clean Cu(111), reaction C4H10O3P* → C4H10O2P* + O* at a full inhibitor layer of butylphosphonic acid (bound by BuPO3H2 → PC4H10O3* + ½ H2; 5.4 per nm²), cell footprint 1.48 nm² | transition-state theory on rev-vdW-DF2//r2SCAN+rVV10 (remark: r2SCAN+rVV10 missed its lab check on layers' densities and losses; other bonds change too; the products may lie far above their lowest places; with estimated vibrations) | log10 of the backward rate constant (s⁻¹) at 250 °C: 10.9
wurtzite CoO(0001) with 5.7 bridging OH per nm² (a model of cobalt's native oxide), reaction O-H* + Ru(tmm)(CO)3 → O-Ru(CO)3(tmm·H)* (Ru(tmm)(CO)3 = tricarbonyl(trimethylenemethane)ruthenium) at a full inhibitor layer of butanethiol (bound by BuSH + OH* → C4H9S* + H2O; 5.7 per nm²), less one molecule per cell,, 1.40 nm² cell, gas at 10 Pa | transition-state theory on rev-vdW-DF2//r2SCAN+rVV10 (remark: not checked against measurements; a higher saddle may lie on the way; from a constrained structure, not a true saddle; other bonds change too; this method nearly closes the oxide's gap; with estimated vibrations) | log10 of the backward rate constant (s⁻¹) at 250 °C: -2.2
clean Ru(0001), reaction HfCl4 → HfCl3* + Cl* at a full inhibitor layer of (dimethylamino)dimethyl(octyl)silane (bound by SiMe2(nOct)(NMe2) → SiC12H28N* + ½ H2; 1.9 per nm²), less one molecule per cell,, 1.57 nm² supercell, gas pressure 10 Pa | transition-state theory on optB88-vdW//r2SCAN+rVV10 (remark: not checked against measurements; from a constrained structure, not a true saddle; the inhibitors move aside, over an unknown barrier; the rate leaves out the wait in a deeper state, so may be far too fast; the reference layer relaxed to a lower form; the top may be a constrained point on the way into the layer; with estimated vibrations) | log10 of the backward rate constant (s⁻¹) at 250 °C: -2.0 | log10 of the reaction probability at 250 °C: 0.0
clean W(110), reaction C8H10N* + H2 → PhNMe2 + H* at a full inhibitor layer of N,N-dimethylaniline (bound by PhNMe2 → C8H10N* + ½ H2; 2.0 per nm²), 1.48 nm² supercell, gas pressure 10 Pa | transition-state theory on rev-vdW-DF2//r2SCAN+rVV10 (remark: r2SCAN+rVV10 missed its lab check on layers' densities and losses; other bonds change too) | log10 of the backward rate constant (s⁻¹) at 250 °C: -1.5 | Arrhenius activation energy for product desorption into the gas phase at 250 °C: 3.07 eV | base-10 logarithm of the product desorption rate constant in s⁻¹ at 250 °C: -8.7
bare TiN(100) surface, reaction Rh(acac)3 → Rh(acac)2* + acac* (Rh(acac)3 = tris(acetylacetonato)rhodium), 1.78 nm² supercell, gas pressure 10 Pa | transition-state theory on rev-vdW-DF2//r2SCAN+rVV10 (remark: this method missed its lab check on sticking probabilities; a higher saddle may lie on the way) | log10 of the backward rate constant (s⁻¹) at 250 °C: 10.0
bare Co(0001), reaction C4H7O* → C3H7* + CO* at a full inhibitor layer of butanal (bound by butanal → C4H7O* + ½ H2; 6.1 per nm²), 1.47 nm² cell | transition-state theory on optB88-vdW//r2SCAN+rVV10 (remark: r2SCAN+rVV10 missed its lab check on layers' densities and losses; the products may lie far above their lowest places; with estimated vibrations) | log10 of the backward rate constant (s⁻¹) at 250 °C: 5.8
hydroxyl-covered hexagonal La2O3(0001) (OH coverage 10.0 nm⁻²), reaction O-H* + HfCp(NMe2)3 → O-Hf(C5H5)(NMe2)2* + HNMe2 (HfCp(NMe2)3 = (cyclopentadienyl)tris(dimethylamido)hafnium), 1.20 nm² supercell, gas pressure 10 Pa | transition-state theory on HSE06-D3(BJ)//r2SCAN+rVV10 (remark: r2SCAN+rVV10 missed its lab check on sticking probabilities; the slab has a lower form; the surface has many forms, and lower ones may exist) | log10 of the backward rate constant (s⁻¹) at 250 °C: 4.3 | log10 of the reaction probability at 250 °C: 0.0
amorphous HfO2 with 6.7 OH per nm², reaction [C6H6N]* + GaCl3 → Cl* + [C6H6N]GaCl2 at a full inhibitor layer of aniline (bound by aniline + OH* → C6H6N* + H2O; 4.2 per nm²), 1.19 nm² cell, gas at 10 Pa | transition-state theory on optB88-vdW//r2SCAN+rVV10 (remark: not checked against measurements; from a constrained structure, not a true saddle; in the adsorbed product the ligand only bridges to the surface; one patch of a glass that a learned potential made; the top may be a constrained point on the way into the layer; with estimated vibrations) | log10 of the backward rate constant (s⁻¹) at 250 °C: 2.6
CoSi2(111) terminating in a Si-Co-Si sandwich layer, without adsorbates, reaction MoCl5 → MoCl4* + Cl* at a full inhibitor layer of butanethiol (bound by BuSH → C4H9S* + H*; 3.6 per nm²), 1.10 nm² supercell, gas pressure 10 Pa | transition-state theory on rev-vdW-DF2//r2SCAN+rVV10 (remark: not checked against measurements; a product has no bond to the surface, and might desorb; each molecule is taken to wait as the bound ion; from a constrained structure, not a true saddle; with estimated vibrations) | log10 of the backward rate constant (s⁻¹) at 400 °C: 11.4
pristine C54-TiSi2(001), reaction Mo(PhEt)2 → C16H19Mo* + H* (by C-H scission; Mo(PhEt)2 = bis(ethylbenzene)molybdenum), 1.57 nm² supercell, gas pressure 10 Pa | transition-state theory on optB88-vdW//r2SCAN+rVV10 (remark: r2SCAN+rVV10 missed its lab check on sticking probabilities; a higher saddle may lie on the way; crowded by its periodic images; the slab has a lower form) | log10 of the backward rate constant (s⁻¹) at 250 °C: 7.1
amorphous InGaZnO4 with 6.9 OH per nm², reaction Mo(PhEt)2 → Mo(PhEt)* + PhEt (Mo(PhEt)2 = bis(ethylbenzene)molybdenum), 1.16 nm² cell, gas at 10 Pa | transition-state theory on r2SCAN+rVV10 (remark: this method missed its lab check on sticking probabilities; a lower path may exist; crowded by its periodic images; one patch of a glass that a learned potential made; the slab has a lower form) | log10 of the backward rate constant (s⁻¹) at 250 °C: 3.5 | log10 of the reaction probability at 250 °C: -7.5
Mo(110)-(2×1)-O (0.5 ML, threefold hollow sites), reaction Ru(dmbd)(CO)3 → C9H9O3Ru* + H* (by C-H scission, on the surface's metal atoms; Ru(dmbd)(CO)3 = tricarbonyl(2,3-dimethylbutadiene)ruthenium), 1.12 nm² supercell, gas pressure 10 Pa | transition-state theory on rev-vdW-DF2//r2SCAN+rVV10 (remark: this method missed its lab check on sticking probabilities) | log10 of the backward rate constant (s⁻¹) at 250 °C: 9.3 | log10 of the reaction probability at 250 °C: -5.1
amorphous SiO2 surface with 4.1 F atoms per nm², reaction F* + Hf(MeCp)2Me(OMe) → OMe* + Hf(MeCp)2MeF (Hf(MeCp)2Me(OMe) = methoxo(methyl)bis(methylcyclopentadienyl)hafnium), 1.45 nm² supercell, gas pressure 10 Pa | transition-state theory on rev-vdW-DF2//r2SCAN+rVV10 (remark: this method missed its lab check on sticking probabilities; a higher saddle may lie on the way; an unconfirmed saddle; from a constrained structure, not a true saddle; one patch of a glass that a learned potential made; the slab has a lower form) | log10 of the backward rate constant (s⁻¹) at 250 °C: 2.7 | log10 of the reaction probability at 250 °C: -9.8
Si(100)-(2×1):NH2,H (one pair per dimer, NH2 confined to one side of the dimer row), reaction N-H* + MoCl5 → N-MoCl4* + HCl, 1.18 nm² supercell, gas pressure 10 Pa | transition-state theory on HSE06-D3(BJ)//r2SCAN+rVV10 (remark: r2SCAN+rVV10 missed its lab check on sticking probabilities; a higher saddle may lie on the way; other bonds change too; the adsorbed by-product has given its proton to another atom; the saddle covers only part of the step; the saddle may be that of another motion) | log10 of the backward rate constant (s⁻¹) at 250 °C: 4.8
amorphous WO3 with 4.1 OH per nm² (a model of tungsten's native oxide), carrying the product of O-H* + Mo(cht)(CO)3 → O-Mo(CO)3(cht·H)*, reaction Mo(CO)3(cht·H)* + H2 → MoH(CO)3* + cht·H2, 1.46 nm² supercell, gas pressure 10 Pa | transition-state theory on r2SCAN+rVV10 (remark: not checked against measurements; a higher saddle may lie on the way; one patch of a glass that a learned potential made; other bonds change too; the precursor's own reaction is doubtful) | log10 of the backward rate constant (s⁻¹) at 250 °C: 0.1
bare NiSi(010) slab cut from the Pnma cell with b as its shortest edge, reaction [C4H9S]* + MoCl5 → Cl* + [C4H9S]MoCl4 at a full inhibitor layer of butanethiol (bound by BuSH → C4H9S* + H*; 4.4 per nm²), 1.13 nm² supercell, gas pressure 10 Pa | transition-state theory on r2SCAN+rVV10 (remark: not checked against measurements; each molecule is taken to wait as the bound ion; from a constrained structure, not a true saddle; other bonds change too; the products lie above the transition state; the slab has a lower form; with estimated vibrations) | log10 of the backward rate constant (s⁻¹) at 400 °C: 4.3